First-principles data

We ran r2SCANh on ordered CdS0.25Se0.75 [Pm] (ε_biax = +1.6% in the (001) plane, all other strains zero) and found that its calculated smallest direct gap is 1.596 eV.
When Pb4SSeTe2 [R-3m] is calculated with DFT (r2SCAN), the calculated smallest direct gap is 0.896 eV.
When F6 Ge4 S1 [R3] is calculated with r2SCAN+D3(BJ), the calculated smallest direct gap is 3.603 eV.
We ran HISS+SOC on Au1 I2 Na3 [I4/mmm] and found that its calculated smallest direct gap is 3.269 eV, its hole mass (harmonic mean over directions) is 1.026 m_e, its shear modulus (Hill average) is 8.74 GPa, its Young's modulus (Hill average) is 22.33 GPa, its elastic constant C11 is 28.28 GPa and its elastic constant C12 is 15.45 GPa.
We ran GW (G0W0 from r2SCAN) on Al3 In1 P2 Sb2 [Cm] (+1% equibiaxial strain in (001)) and found that its calculated smallest direct gap is 1.887 eV.
When In1 O6 Pb2 Ta1 [P4/mmm] is calculated with r2SCANh, the calculated smallest direct gap is 3.473 eV.
We ran LC-ωPBE on Cd1 Cl6 K2 Sr1 [Fm-3m] and found that its calculated smallest direct gap is 11.12 eV.
We ran hybrid DFT (HSE06) on Br2 I2 In2 Pb1 [C2/m] (ε_biax = +2.4% in the (100) plane, all other strains zero) and found that its calculated smallest direct gap is 2.365 eV.
When Ca2 Cs1 Rb1 Sb2 [P4mm] is calculated with RS-DDH, the calculated smallest direct gap is 2.480 eV.
When Ba2 Lu1 O6 Sb1 [R-3m] (same cell size and shape as Ba2LuBiO6) is calculated with DFT (LDA), the calculated smallest direct gap is 2.913 eV.
We ran TASK on Ga1 In1 Mg1 S2 Te2 [P1] and found that its calculated smallest direct gap is 2.649 eV.
We ran CAM-B3LYP on ordered Cd0.6Hg0.4S [R3m] (-3% strain along the [0001] axis, no transverse cell relaxation) and found that its calculated smallest direct gap is 3.671 eV, its energy relative to the unstrained cell is 7.538 meV/atom and its uniaxial stress, positive in tension is -3.130 GPa.